Simulation summary

PBE0-D3(BJ)//ωB97X-D3(BJ) gives the product complex of the gas-phase silylation Ru(EtCp)(dmpd) + SiH4 → Ru(SiH3)(dmpd) + EtCpH (singlet; EtCpH: 1-ethylcyclopentadiene, dmpd: 2,4-dimethylpentadienyl) (remark: not checked against measurements) a H − H(separated reactants) at 298 K of -5.8 kJ mol⁻¹.

r2SCAN+rVV10 gives perovskite CaHfO3 ((001) film at +2% biaxial strain, space group P21/m, pseudocubic axes a ≤ b) (remark: this method missed its lab check; r2SCAN+rVV10 missed a lab check of how strain shifts anatase's soft mode) a soft phonon frequency for polarization along a of 109 cm⁻¹, an ω_soft (E ∥ b) of 80 cm⁻¹, a soft-mode frequency along the c axis of 170 cm⁻¹, a proportion of the ionic dielectric response along a arising from the soft phonon of 0.18, a soft-mode dielectric strength normalised to the sum over all polar phonons (E ∥ b) of 0.39 and a Δε_soft/ε_ion along c of 0.10.

r2SCAN ΔSCF on r2SCAN+rVV10 geometries gives a C atom (bonded to 3 H and C) of intact adsorbed EtOH on amorphous SiO2 after drying, with 1.4 free OH/nm² and exposed, strained Si centers (adsorption density 0.69 nm⁻²) (remark: not checked against measurements; one small patch, and a learned potential made the glass; the surface is metastable, as it has a lower form) a core-level C 1s binding-energy shift (relative to C bonded to 3 H and C in gaseous EtOH) of 0.70 eV, an initial-state part of the C 1s shift (relative to C bonded to 3 H and C in gaseous EtOH) of 1.56 eV and a final-state (screening) part of the C 1s shift (relative to C bonded to 3 H and C in gaseous EtOH) of -0.86 eV.

HSE06+D3(BJ) predicts that an O vacancy near the interface of amorphous HfO2 on monolayer WSe2 (3.5 Å into the amorphous HfO2 from interface 2, at a site bonded to 4 Hf, Fermi level at the VBM of monolayer WSe2, against O2 molecules) (remark: one site in one model; a lower structure may be missing; not checked against measurements) has a formation energy of the +2 charge state of 2.06 eV.

DFT (PBEsol) predicts that wurtzite Al0.75Sc0.25N with 16.7% Gd on the cation sublattice (cell and ions relaxed to zero stress, one Al28Sc12Gd8N48 SQS cell, single ferroelectric domain) (remark: not checked against measurements) has a C11 of 246 GPa, a C12 of 137 GPa, a C13 of 124 GPa, a C33 of 182 GPa and a C44 of 80 GPa.

r2SCAN meta-GGA predicts that an O atom (bonded to 1 In, 1 Ga and 1 Zn; 3.97 Å from the defect) at an O vacancy holding two H (charge 0; as two H on metals; the missing O was bonded to 2 In and 1 Zn; nearest metals In at 2.0 Å, Zn at 2.1 Å, In at 2.1 Å, Zn at 3.6 Å and Zn at 3.6 Å) in InGaZnO4 (amorphous, low density, 5.53 g/cm³) (remark: not checked against measurements; a learned potential made the glass; with the core hole its sign may differ) has an initial-state chemical shift of the O 1s binding energy from its mean in the defect-free film of 0.48 eV and an initial-state ΔBE(O 1s) vs. the same atom without the defect of 0.07 eV.

HSE06 on r2SCAN geometries gives an extra Li atom in PSG with P:Si = 1:8 (Fermi energy at midgap) (remark: not checked against measurements; the glass is a bond-switching model) a preferred charge state of 1 e.

rev-vdW-DF2 predicts that Ta(NH2)F5* dissociation to Ta(NH2)F4* + F* over ε-TaN(10-11) with N termination (remark: this method puts whole depositions too far uphill; a bond is so stretched that an adsorbate may be little more than its pieces) has an energy change of the surface reaction, each species adsorbed on its own of -1.53 eV.

scalar-relativistic ωB97M-V gives the Cl–Ar pair (neutral atoms, isolated) (lowest-energy state found, with respect to the isolated atoms) (remark: not checked against measurements) an interaction energy at a separation of 1.6 Å of 9.440 eV, an interaction energy at a separation of 1.8 Å of 4.670 eV, an interaction energy at a separation of 2 Å of 2.215 eV, an interaction energy at a separation of 2.2 Å of 1.001 eV, an interaction energy at a separation of 2.4 Å of 0.424 eV and an interaction energy at a separation of 2.6 Å of 0.158 eV.

DD-r2SCAN predicts that the point defect S(O) in α-Al2O3 (R-3c) (total spin moment of 1 μB in the +3 charge state and 0 μB in the +2 charge state, with a metastable structure in the +2 charge state) (remark: it has rearranged away from the named sites; one charge is never the lowest (negative U)) has a mass-weighted lattice relaxation ΔQ between the +3 and +2 charge states of 6.76 amu^½ Å and a largest single-atom relaxation between charge states +3 and +2 of 0.79 angstrom.

r2SCAN + T-matrix and Boltzmann transport gives the point defect Ca(C) in cubic diamond (C) (1E20 defects/cc, defect charge -2, free-carrier scattering off) (remark: this method missed its lab check on dopants that give free carriers) a κ_lat(200 K) of 602 W/mK, a κ_lat(400 K) of 429 W/mK and a κ_lat(600 K) of 383 W/mK.

r2SCAN meta-GGA predicts that an O atom (bonded to 3 Ga; 3.85 Å from the defect) at interstitial H (charge +1; as a hydroxyl; nearest metals Zn at 2.4 Å, Ga at 2.6 Å, Ga at 2.6 Å, Zn at 2.8 Å and Zn at 2.8 Å) in amorphous Ga-Zn oxide (Ga:Zn = 5:1) (remark: not checked against measurements; a learned potential made the glass; without the cell's charged background, about 0.2 eV higher per unit of positive charge; with the core hole its sign may differ) has an initial-state chemical shift of the O 1s binding energy from its mean in the defect-free film of -0.28 eV and an initial-state ΔBE(O 1s) vs. the same atom without the defect of 0.02 eV.

optB88-vdW//rev-vdW-DF2 predicts that Si-terminated HfSi(210) (unit cell with b < c < a) with an adsorbed layer of NO (periodic surface cell of 1.07 square nanometres) (remark: not checked against measurements; the surface itself rearranges) has an average binding energy per adsorbate at 11.2 per nm², with negative meaning bound of -2.17 eV.

DD-RSH-CAM predicts that the point defect W(i) in ordered Hf0.5Zr0.5O2 (P-1) (alloy with an ordered atomic arrangement) has a minimum W–O interatomic distance in charge state +6 of 1.85 angstrom, a minimum W–O interatomic distance in charge state +5 of 1.89 angstrom, a minimum W–O interatomic distance in charge state +4 of 1.94 angstrom, a minimum W–O interatomic distance in charge state +3 of 2.04 angstrom, a minimum W–O interatomic distance in charge state +2 of 2.05 angstrom and a minimum W–O interatomic distance in charge state +1 of 2.09 angstrom.

RPBE ΔSCF on r2SCAN+rVV10 geometries gives a surface Ru atom (bonded to 9 Ru, and to Cl and Si of the adsorbate; level with the adsorbate-free surface's top heavy atom) beside reacted SiHCl3 (split into Cl2Si (on Ru), H (on Ru) and Cl (on Ru)) on clean Ru(0001) (adsorption density 0.99 nm⁻²) (remark: its lab check passed, but had no case like this; other products may be lower) a Ru 3d5/2 binding energy (referenced to the Fermi level, calibrated to one measured line) of 279.78 eV and a Ru 3d5/2 relative binding energy (substrate line set to zero) of -0.21 eV.

HSE06 on r2SCAN geometries predicts that a Zn atom (bonded to 4 O; to 5 O without the defect; 2.61 Å from the defect) at an O vacancy (charge 0; the missing O was bonded to 2 In and 2 Zn; nearest metals In at 1.7 Å, Zn at 2.1 Å, In at 2.2 Å, Zn at 2.6 Å and Ga at 3.2 Å) in a-In–Ga–Zn–O with cation ratio In:Ga:Zn = 3:1:1 (remark: such values missed their lab check; a learned potential made the glass) has a ⁶⁷Zn quadrupolar coupling constant C_Q of 15.0 MHz.

B2GP-PLYP-D3(BJ)//ωB97X-D3(BJ) predicts that the dissociation of SiOF into SiO and F in the gas phase (remark: not checked against measurements) has a bond strength (BDE, 0 K) of 3.58 eV.

B2GP-PLYP-D3(BJ)//ωB97X-D3(BJ) gives the gas-phase dissociative ionization e⁻ + BMe3(OH2) → BMe2(OH2) + CH3⁺ + 2 e⁻ (remark: not checked against measurements) a 0 K thermochemical limit for the reaction of 13.96 eV.

transition-state theory on HSE06-D3(BJ)//r2SCAN+rVV10 gives the reaction HfCp2Cl2 → Hf(C5H5)2Cl* + Cl* (HfCp2Cl2 = dichlorobis(cyclopentadienyl)hafnium) on OH-terminated amorphous TiO2 (4.1 OH nm⁻²) (1.46 nm² slab cell, gas phase at 10 Pa) (remark: r2SCAN+rVV10 missed its lab check on sticking probabilities; one patch of a glass that a learned potential made) a log k (base 10, k in s⁻¹) for the surface reaction from the adsorbed state at 250 °C of 11.8.

r2SCAN meta-GGA predicts that the hcp Ru(0001) / fcc Rh(111) junction (the lowest in energy of 3 small samples, listed from the bottom up, strained by up to 0.3%, close-packed rows parallel, with about 50% of the atoms exchanged at random between the two interfacial planes) (remark: the mixing is imposed, and needn't be stable) has a Ru–Rh distance of closest approach at the interface with Rh on top of Ru of 2.63 angstrom.

HISS + transition-state theory with r2SCAN prefactors gives interstitial H in amorphous In-Ga-Zn oxide (In:Ga:Zn = 2:1:3) (162-atom sample no. 4) (remark: a learned potential made the glass; the activation energy is too high, to judge by measurements; the highest saddle's energy is only estimated) a log₁₀(D / cm² s⁻¹) in charge state +1 at 100 °C of -19.4, a log₁₀(D / cm² s⁻¹) in charge state +1 at 200 °C of -15.4, a log₁₀(D / cm² s⁻¹) in charge state +1 at 300 °C of -12.8 and a log₁₀(D / cm² s⁻¹) in charge state +1 at 400 °C of -11.1.

harmonic transition-state theory on optB88-vdW//rev-vdW-DF2 predicts that the reaction Ta((CH3)3CN)(N(CH3)2)3* + H* → Ta((CH3)3CN)(N(CH3)2)2* + HN(CH3)2* on Si-terminated TaSi2(10-12) (remark: the same calculation in rev-vdW-DF2 missed its lab check on barriers; the saddle is only one stage's, and another may be higher; DFT didn't follow the whole path) has a log10(kf/s⁻¹) at 200 °C, per site at unit coverages of 0.9, a log10(kf/s⁻¹) at 300 °C, per site at unit coverages of 3.2, a log10(kf/s⁻¹) at 400 °C, per site at unit coverages of 4.7 and a log10 of the reverse rate constant in s⁻¹ at 300 °C, per site at unit coverages of -4.9.

r2SCAN meta-GGA predicts that an In atom (neighbours O at 2.04, 2.08, 2.08 and 2.14 Å; H at 2.17 Å; nearest metal Ga at 3.10 Å; 2.17 Å from the defect) at interstitial H (charge 0; as H on metal; nearest metals Zn at 1.6 Å, In at 2.2 Å, Ga at 2.5 Å, Ga at 3.1 Å and Ga at 3.2 Å) in a-In–Ga–Zn–O with cation ratio In:Ga:Zn = 1:3:2 (remark: a learned potential made the glass; the structure isn't a minimum in HSE06; this method's Ga and In couplings were 30 to 70% too small in two measured radicals; the isotropic part lacks core polarization; this form is never the stable one in HSE06) has an A_iso(¹¹⁵In) of -57.6 MHz, a ¹¹⁵In hyperfine interaction along the principal axis of weakest coupling of -56.0 MHz, a middle eigenvalue of the In-115 hyperfine matrix (ordered by magnitude) of -58.2 MHz and a ¹¹⁵In HFCC (largest-magnitude principal component) of -58.7 MHz.

r2SCAN meta-GGA gives a Zn atom (neighbours O at 1.87, 1.96 and 1.98 Å; nearest metal Zn at 2.86 Å; 1.7 Å from the defect) with the most spin in its sphere at an O vacancy (charge +1; the missing O was bonded to 1 Ga and 3 Zn; nearest metals Zn at 1.7 Å, Zn at 1.9 Å, Zn at 2.2 Å, Zn at 2.9 Å and Ga at 2.9 Å) in a-In–Ga–Zn–O with cation ratio In:Ga:Zn = 1:3:6 (remark: a learned potential made the glass; this form is never the stable one in HSE06) a s-orbital spin population in the atom's PAW sphere of 0.037 electrons, a spin-up minus spin-down p occupancy of the atom's PAW sphere of 0.042 electrons and a d-orbital spin population in the atom's PAW sphere of 0.008 electrons.

PBEsol on HSE06 geometries gives Ge on Zr's site in monoclinic ZrO2 (P21/c) (charge +1, spin 1/2, about C1 symmetry, nucleus: O with 1 Ge at 1.92 Å and 3 Zr at 2.26 to 2.79 Å, 2.47 Å from the atom with the most spin) an a_iso(¹⁷O) of -11.0 MHz, an electron–nuclear dipolar coupling constant T for ¹⁷O (A∥ = A_iso + 2T) of -19.6 MHz, a ¹⁷O nuclear quadrupole coupling e²Qq/h of -4.10 MHz and a net unpaired spin inside the atomic Voronoi polyhedron of 0.127 electrons.

ωB97X-D3(BJ) predicts that gaseous OsO2Cl⁻ (singlet, anion of: chlorodioxoosmium) has a harmonic vibrational frequency of mode 1 of 6 (ascending order) of 159 cm⁻¹, a harmonic vibrational frequency of mode 2 of 6 (ascending order) of 217 cm⁻¹, a harmonic vibrational frequency of mode 3 of 6 (ascending order) of 269 cm⁻¹, a harmonic vibrational frequency of mode 4 of 6 (ascending order) of 376 cm⁻¹, a harmonic vibrational frequency of mode 5 of 6 (ascending order) of 945 cm⁻¹ and a harmonic vibrational frequency of mode 6 of 6 (ascending order) of 1045 cm⁻¹.

r2SCAN on PBEsol geometries predicts that amorphous Pt2Al3 (melt-quenched) (remark: a learned potential made the glass) has an approximate relative weight of Pt states in the projected DOS at EF of 78 % and an approximate relative weight of Al states in the projected DOS at EF of 22 %.

rev-vdW-DF2 predicts that CH3CCH adsorbed on Co(0001) (remark: this method missed its lab check on binding energies) has a ΔG of adsorption at 200 °C and a pressure of 10 Pa, harmonic adsorbate model of -1.53 eV, a ΔG of adsorption at 300 °C and a pressure of 10 Pa, harmonic adsorbate model of -1.26 eV and a ΔG of adsorption at 400 °C and a pressure of 10 Pa, harmonic adsorbate model of -1.00 eV.

optB86b-vdW on r2SCAN geometries predicts that the point defect Cu(Rh) in Rh (Fm-3m) (remark: not checked against measurements) has an E_sol(Cu) vs. bulk Cu of 0.36 eV.

rev-vdW-DF2 gives the reaction 3 Mo(C6H6)2(g) + 2 SiH3Cl(g) → Mo3Si(s) + 6 C6H6(g) + SiCl2(g) + 3 H2(g) (remark: this method missed its lab check, putting depositions too far uphill) a ΔEel for the reaction of -4.62 eV, a reaction free energy at 200 °C with each gas at 1 bar of -8.14 eV, a reaction free energy at 300 °C with each gas at 1 bar of -8.84 eV and a reaction free energy at 400 °C with each gas at 1 bar of -9.54 eV.

rev-vdW-DF2//r2SCAN+rVV10 gives tetrakis(dimethylamido)hafnium adsorbed on a full inhibitor layer of HCOOH (bound by HCOOH → CHO2* + ½ H2; 6.7 per nm²), less one molecule per cell, on bare Cu(111) (1.48 nm² cell) (remark: not checked against measurements; the inhibitors move aside, over an unknown barrier) an adsorption energy of the intact molecule, negative when bound of -1.36 eV.

LAK on r2SCAN geometries predicts that an O atom (bonded to 2 In and 1 Ga; 2.82 Å from the defect) at an O vacancy holding one H (charge +1; as H on metal; the missing O was bonded to 3 In; nearest metals In at 2.0 Å, In at 2.5 Å, Zn at 2.8 Å, In at 2.9 Å and In at 3.3 Å) in a-In–Ga–Zn–O with cation ratio In:Ga:Zn = 4:2:3 (remark: such values missed their lab check; a learned potential made the glass) has a ¹⁷O quadrupolar coupling constant C_Q of 4.41 MHz.